DFT results

r2SCAN with HSE06 band edges run on β-Si3N4 (space group P6_3/m), substitutional Zn on the Si site (Zn_Si), at the chemical potential limit most favorable to the defect (remark: further charges may be stable) finished: defect formation energy at the valence band maximum (q = +1) = 5.30 eV, defect formation energy at the valence band maximum (q = 0) = 4.91 eV, defect formation energy at the valence band maximum (q = -1) = 5.94 eV, defect formation energy at the valence band maximum (q = -2) = 7.67 eV